Simulation summary

crystal	case	method	remark	⁷¹Ga quadrupole coupling C_Q (eQV_zz/h) [MHz]	η_Q
InGaZnO4 (amorphous)	Ga atom (bonded to 4 O at 1.81 to 1.86 Å), pristine, quenched model 7	r2SCAN	such values missed their lab check; a learned potential made the glass	-12.6	0.84